First-principles data

The initial uptake of tetrakis(ethylmethylamido)hafnium after the inhibitor aniline (100 Pa; a full layer wherever it stays) on pair of bare W(110) and, as its reference, amorphous SiO2 with 4.1 OH/nm² (10 Pa precursor partial pressure) was studied in transition-state theory on optB88-vdW//r²SCAN+rVV10 (no better than guessing on published processes) (remark: r2SCAN+rVV10 missed its lab check on sticking probabilities; first steps on ideal surfaces, not a film's selectivity; one patch of a glass that a learned potential made; the slab has a lower form; this approach missed its lab check on selectivity; uptake on SiO2 may be too high; uptake on W(110) is rough), where its log10 of the ratio of the uptake rate on W(110) to that on SiO2 at 150 °C equals -1.4, its log10 of the ratio of the uptake rate on W(110) to that on SiO2 at 250 °C equals -3.2 and its log10 of the ratio of the uptake rate on W(110) to that on SiO2 at 350 °C equals -4.5.